SiHOC(CH3)(CHC(CH3)(O)) on Rh(111)
functional: rev-vdW-DF2
smallest bond length between C of the adsorbate and Rh of the surface: 2.11 angstrom
smallest bond length between O of the adsorbate and Rh of the surface: 2.15 angstrom
smallest bond length between Si of the adsorbate and Rh of the surface: 2.31 angstrom
longest C-C bond length in the adsorbate: 1.51 angstrom
r_max(C–O), adsorbate-internal bonds: 1.40 angstrom
oxygen–silicon bond length in the adsorbate: 1.69 angstrom